Calculated properties

Q: What does GGA-PBEsol give for a neutral vacant N site (Va$_{N}$) (next to 4 Mo and 2 Nb) in Mo1 N2 Nb1 (Pmma) (calculated in a cell of 32 atoms)?
A: The density of electronic states g(E) within roughly 0.4 eV on either side of the Fermi level is 0.411 states/eV per atom.

Task: estimate the optB88-vdW result for Nb1 S1 (P3m1).
Answer: density of electronic states g(E) within roughly 0.4 eV on either side of the Fermi level 0.600 states/eV per atom

Q: What does r²SCAN give for Au1 S4 Sc1 Sn1 (Imma)?
A: The formation energy is -0.97 eV per atom.

Q: What does v2-sregTM give for Bi1 O2 Y2 (I4/mmm)?
A: The density of electronic states g(E) within roughly 0.4 eV on either side of the Fermi level is 0.137 states/eV per atom.